Computed values

AuRbS [C2/c]
functional: HSE06
computed bandgap energy: 2.7 eV